Compound & Symmetry & System & Method & Remark & log10 of the vacancy-to-host-atom ratio at which half of the sulfur is trapped at 100 °C & log10 of the vacancy-to-host-atom ratio at which half of the sulfur is trapped at 400 °C & log10 of the vacancy-to-host-atom ratio at which half of the sulfur is trapped at 800 °C \\
\hline
TaSi2 & P6222 & S trapped at a vacancy of Ta & PBEsol on rescaled r2SCAN geometries & not checked against measurements & -54.0 & -30.2 & -19.1 \\
AlSc & Pm-3m, No. 221 & V_Sc–S complex & r2SCAN & not checked against measurements & -8.5 & -5.4 & -3.9 \\